| Formula | Symmetry | System | Functional | Remark | Surface energy per unit area [J/m^2] |
|---|---|---|---|---|---|
| orthorhombic Al2Fe3 (100) | Fdd2, orthorhombic | thickness t = 4.3 Å | GGA-PBEsol | doubtful: the cell's symmetry or starting geometry may have kept it from a lower structure | 2.1 |
| rhombohedral PtV4 (10-11) | R-3m, rhombohedral | thickness t = 3.5 Å | r²SCAN | - | 2.6 |
| monoclinic Rb2TeO2F4 (110) | C2/m, monoclinic | thickness t = 5.2 Å | HSE06 | - | 0.2 |
| RhNi4Cu4 | I4/mmm | (100) surface, 7.6 Å film | PET-OMat-S (machine-learned potential) | - | 2.0 |
| monoclinic CuNiZr2 (001) | P21/m, monoclinic | thickness t = 17.8 Å | PET-OMat-S (machine-learned potential) | - | 1.8 |
| rhombohedral PdCoRh2Sc4 (10-10) | R-3m, rhombohedral | thickness t = 5.2 Å | HSE06 | doubtful: it includes the strain energy of another functional's geometry | 1.7 |
| CsCdAs | P4/nmm | (100) surface, 11.5 Å film | HISS | doubtful: it includes the strain energy of another functional's geometry | 0.4 |
| tetragonal Ni2Cr (001) | I4/mmm, tetragonal | thickness t = 5.3 Å | LDA | - | 3.1 |
| monoclinic Al2Fe2La2C (010) | C2/m, monoclinic | thickness t = 8.4 Å | MACE-MPA-0 (machine-learned potential) | - | 1.2 |
| monoclinic AlIn2As3 (100) | C2, monoclinic | thickness t = 12.6 Å | r2SCAN+D3(BJ) | - | 0.8 |
| trigonal La2Sr (10-11) | P-3m1, trigonal | thickness t = 12.4 Å | SevenNet-0 (machine-learned potential) | - | 0.2 |
| monoclinic BiCaS2Br (010) | C2/m, monoclinic | thickness t = 8.0 Å | r2SCAN+D3(BJ)+SOC | doubtful: it includes the strain energy of another functional's geometry | 0.5 |
| rhombohedral Mo2C (11-20) | R-3m, rhombohedral | thickness t = 8.9 Å | GGA-PBEsol | - | 3.6 |
| cubic RhMgSb (110) | F-43m, cubic | thickness t = 6.6 Å | HISS | doubtful: it includes the strain energy of another functional's geometry | 1.0 |
| hexagonal SnGaTi4 (11-20) | P-6m2, hexagonal | thickness t = 4.6 Å | TM | doubtful: it includes the strain energy of another functional's geometry | 1.9 |
| trigonal Ga2MoTa3C2 (11-20) | P3m1, trigonal | thickness t = 6.2 Å | r²SCAN | - | 2.6 |
| V4AgGaC2 | P-6m2 | (11-20) surface, 5.8 Å film | MACE-MPA-0 (machine-learned potential) | - | 2.4 |
| hexagonal HfNbCSn (11-20) | P63mc, hexagonal | thickness t = 8.1 Å | r²SCAN | - | 1.9 |
| Cs2AgF4 | I4/mmm | (100) surface, 11.1 Å film | PET-MAD-S 1.6 (machine-learned potential) | - | 0.3 |
| tetragonal Nb2HfCN2 (110) | I4mm, tetragonal | thickness t = 8.9 Å | rev-vdW-DF2 | doubtful: it includes the strain energy of another functional's geometry | 1.9 |
| monoclinic Sn5S6 (010) | C2/m, monoclinic | thickness t = 11.2 Å | r2SCAN+rVV10 | - | 0.5 |
| FeCr2S4 | C2/m | (001) surface, 15.3 Å film | r²SCAN | - | -0.1 |
| monoclinic Al3Ni7 (010) | C2/m, monoclinic | thickness t = 3.6 Å | HSE06 | doubtful: it includes the strain energy of another functional's geometry | 2.2 |
| trigonal Ga2Pd2ScLa (10-10) | P-3m1, trigonal | thickness t = 7.7 Å | BLYP | doubtful: it includes the strain energy of another functional's geometry | 0.9 |
| orthorhombic NiRb2As2 (100) | Cmcm, orthorhombic | thickness t = 13.5 Å | GGA-PBEsol | - | 0.3 |
| orthorhombic Cu5PdY6 (010) | Cmmm, orthorhombic | thickness t = 14.6 Å | HSE06 | doubtful: it includes the strain energy of another functional's geometry | 1.1 |
| δ-TiH2 (111) | Fm-3m, cubic | thickness t = 12.6 Å | GGA-PBEsol | - | 1.5 |
| monoclinic PbCs2Br4 (100) | C2/m, monoclinic | thickness t = 18.7 Å | HSE06 | - | 0.1 |
| tetragonal ZnNb2Hf2 (110) | I4/mmm, tetragonal | thickness t = 7.0 Å | HSEsol | doubtful: it includes the strain energy of another functional's geometry | 2.2 |
| rhombohedral Al4Cu2Ag (10-11) | R-3m, rhombohedral | thickness t = 12.0 Å | PET-OMAD-S (machine-learned potential) | - | 1.2 |
| rhombohedral Mn7Nb6 (10-11) | R-3m, rhombohedral | thickness t = 12.4 Å | GGA-PBEsol | - | 3.2 |
| cubic SnAgSb (110) | F-43m, cubic | thickness t = 4.8 Å | GGA-PBEsol | - | 0.5 |